Compound  Case  Theory  Aluminum-27 nuclear quadrupole coupling eQV_zz/h [MHz]  η_Q  Spin density integrated over the atom's Voronoi cell [electrons]  s-orbital spin population in the atom's PAW sphere [electrons]  p-projected spin magnetization within the atom's PAW sphere [electrons]  d contribution to the site's PAW-sphere spin magnetisation [electrons]
sapphire (Al2O3)  magnesium-vacancy pair (Mg_Al–Va_O), charge 0, spin 1/2, about C1 symmetry, nucleus: Al with 5 O at 1.80 to 1.96 Å, 2.91 Å from the atom with the most spin  HSE06  4.48  0.28  0.139  0.006  0.015  0.010